Crystal & Case & Theory & Remark & Internuclear distance of the tantalum-hydrogen bond [Å] & Lower end of the Ta–Ta bond-length range [Å] & Largest bond length d(Ta–Ta) [Å] & Distance from surface Ta to the bonded Si atom of the adsorbate [Å] \\
\hline
clean Ta(110) surface & surface Ta atom (bonded to H and 10 Ta, and to Si of the adsorbate; 0.1 Å above the adsorbate-free surface's top heavy atom) beside reacted SiH(NMe2)3 (split into C6H18N3Si (on Ta) and H (on Ta)), coverage 0.81 × 10¹⁴ cm⁻² & r2SCAN+rVV10 & other products may be lower & 1.98 & 2.82 & 3.33 & 2.66 \\